HgS2Zn (P-4m2), (112) slab, top layer S, then HgZn, from the bulk band edges | r2SCAN | E_vac − E_VBM: 5.88 eV
Cu2HgO4 (I41/a), oxygen interstitial, in equilibrium with the phases into which the crystal would decompose | r2SCAN with HSE06 band edges (remark: further charges may be stable) | E_form (EF at midgap): 1.89 eV
Ge2LaPt2 (P21/c), (001) slab, top layer Ge, then LaPtGe | r2SCAN | tensile surface stress τ averaged over in-plane directions: 2.3 N/m
Ga2Mn2Se5 (P-3m1) | HSE06 | computed band gap of the monolayer: 0.95 eV
Cu2O2Sr (I41/amd), copper-on-strontium antisite | DD-RSH-CAM | trap level Et − Ev (0/-): 1.49 eV | trap depth Ec − Et (0/-): 2.70 eV | trap level Et − Ev (-/2-): 3.46 eV | trap depth Ec − Et (-/2-): 0.73 eV | trap level Et − Ev (2-/3-): 3.73 eV | trap depth Ec − Et (2-/3-): 0.46 eV
MgZn3O4 (Cm), Mg vacancy | r2SCAN with HSE06 band edges (remark: further charges may be stable) | trap level Et − Ev (-/2-): 1.80 eV | trap depth Ec − Et (-/2-): 1.28 eV
FFeO3Te (P21/c), (011) slab, top layer F, then F and TeO | r2SCAN+U | tensile surface stress τ averaged over in-plane directions: 0.1 N/m
CuInO8W2 (C2/c), self-trapped hole polaron | r2SCAN (remark: no self-trapped carrier was found) | self-trapping energy: 0.00 eV
LaS2 (Pnma) | r2SCAN | shortest S–S bond length: 2.10 Å | La–S nearest-neighbor distance: 2.91 Å
BO12S3Y (C2/c), missing oxygen atom, site 8f at 0.15 0.15 0.32, in the growth that favours it most | r2SCAN with HSE06 band edges (remark: further charges may be stable) | E_form (EF at midgap): 1.10 eV
ZnTaO3F (P-1), O vacancy, site 2i at 0.24 0.31 0.5, in the growth that favours it most | r2SCAN with HSE06 band edges (remark: further charges may be stable) | formation energy E_f of the defect with charge +2 for a Fermi level at the top of the valence band: -5.97 eV | formation energy E_f of the defect with charge +1 for a Fermi level at the top of the valence band: -1.44 eV | formation energy E_f of the defect with charge 0 for a Fermi level at the top of the valence band: 2.24 eV | formation energy E_f of the defect with charge -1 for a Fermi level at the top of the valence band: 7.06 eV | formation energy E_f of the defect with charge -2 for a Fermi level at the top of the valence band: 13.11 eV
In2Se3 (C2/m) | r2SCAN+rVV10 | geometric thickness of one layer (without vdW radii): 9.16 Å | bulk layer spacing d: 10.61 Å | distance of closest approach between atoms of different layers: 3.71 Å
Be2GeN4Si (I-4), (110) slab, top layer BeGeN2, then BeSiN2, from the bulk band edges | HSE06 | E_vac − E_VBM: 7.19 eV
S5Sc6 (C2/m) | r2SCAN | formation energy: -1.93 eV/atom
Mg6SSe5 (C2/m), nitrogen-on-selenium substitution, site 4g at 0 0.33 0, in the growth that favours it most | r2SCAN with HSE06 band edges | formation energy E_f of the defect with charge +2 for a Fermi level at the top of the valence band: 1.48 eV | formation energy E_f of the defect with charge -1 for a Fermi level at the top of the valence band: 2.56 eV
Mg5NiO6 (C2/m), (111) slab, top layer Mg2O2, then MgNiO2 | r2SCAN+U | filled surface-state position with respect to the VB maximum: 0.45 eV | unoccupied surface-state position below the conduction band edge: 0.97 eV | tensile surface stress τ averaged over in-plane directions: 1.6 N/m